Calculated properties

formula, space group, method, result
La3Al11, Immm, DFT-r2SCAN, "λ⟨ω²⟩ (r2SCAN, with any SOC correction) 147 meV²; α²F-weighted log-average phonon energy from r2SCAN, including any correction for SOC 17.5 meV; μ₀H_c(0 K) 0 mT"
PtGe2 (platinum digermanide), "Pnnm, No. 58", "Eliashberg theory (on r²SCAN's linear response, with PBEsol's spin-orbit correction)", "λ⟨ω²⟩ (r2SCAN, with any SOC correction) 122 meV²; α²F-weighted log-average phonon energy from r2SCAN, including any correction for SOC 12.8 meV"
YB4 (yttrium tetraboride), "P4/mbm, No. 127", DFT-r2SCAN, "λ⟨ω²⟩ (r2SCAN, with any SOC correction) 801 meV²; α²F-weighted log-average phonon energy from r2SCAN, including any correction for SOC 38.3 meV"
LaAu4Sn12, "Im-3, No. 204", "Eliashberg theory (on r²SCAN's linear response, with PBEsol's spin-orbit correction)", "λ⟨ω²⟩ (r2SCAN, with any SOC correction) 51 meV²; α²F-weighted log-average phonon energy from r2SCAN, including any correction for SOC 7.5 meV"
Hf6CoBi2, "P-62m, No. 189", "Eliashberg theory (on r²SCAN's linear response, with PBEsol's spin-orbit correction)", "λ⟨ω²⟩ (r2SCAN, with any SOC correction) 89 meV²; ω_ln 9.1 meV"
Ba2Nb5O9, "P4/mmm, No. 123", DFT-r2SCAN, "λ⟨ω²⟩ (r2SCAN, with any SOC correction) 363 meV²; ω_ln 33.3 meV"
Ti2Ag5, "I4/mmm, No. 139", DFT-r2SCAN, "λ⟨ω²⟩ (r2SCAN, with any SOC correction) 65 meV²; α²F-weighted log-average phonon energy from r2SCAN, including any correction for SOC 14.9 meV"
D019 Ti3In, P63/mmc, DFT-r2SCAN, "λ⟨ω²⟩ (r2SCAN, with any SOC correction) 150 meV²; ω_ln 19.2 meV"
Sc3GeSe2, Immm, DFT-r2SCAN, "λ⟨ω²⟩ (r2SCAN, with any SOC correction) 126 meV²; α²F-weighted log-average phonon energy from r2SCAN, including any correction for SOC 21.8 meV"